As measured, C (Fd-3m) has a smallest direct gap of 7.3 eV (diamond, Γ25'v to Γ15c). GFN1-xTB (tight binding) gives diamond (carbon) a computed minimum direct band gap of 6.040 eV.
PBE+D3(BJ) predicts that AlB3N4 (Pmm2, #25) (under an applied pressure of 4.5 GPa) (remark: doubtful) has a hole eff. mass (directional harmonic avg.) of 1.116 mₑ.
PET-OMat-S (machine-learned potential) predicts that Ba2TiTaO6 (P4/mmm) (remark: without LO-TO splitting) has a maximum zone-center phonon frequency (no LO-TO splitting) of 555 cm^-1.
PBE+U predicts that FeReO5 (P4/n, #85) has an a-axis length of 7.266 Å and a c-axis length of 3.765 Å.
SevenNet-l3i5 (machine-learned potential) gives Ti3SiC4 (P-43m, #215) a compression modulus of 164 GPa.
GGA-PBE gives HfNbAlC (P-6m2, #187) a mass density of 8.291 g/cm³ and a mean nearest-neighbour (NN) spacing of 2.400 Å.
GFN1-xTB (tight binding) predicts that ordered Ge0.2Si0.8C (R3m, #160) (using the SnSi4C5 cell parameters) has a computed minimum direct band gap of 3.221 eV.
GGA-PBE gives ordered Ge0.5Si0.5O2 (Cmmm, #65) (-0.5% biaxial strain parallel to (100)) (remark: without LO-TO splitting) a maximum zone-center phonon frequency (no LO-TO splitting) of 856 cm^-1.
rVV10 predicts that V4Au5 (I4/mmm) has a DOS within ~0.2 eV of EF of 0.786 states/eV per atom.
GLLB-SC gives MgZn2S2Se (Imm2, #44) a me* of 0.21 mₑ.
GGA-PBE gives RuTiSn (P63/mmc, #194) a volume of 16.9 Å³/atom.
LAK gives ordered Mg0.375Zn0.625O (Pm, #6) a me* of 0.29 mₑ.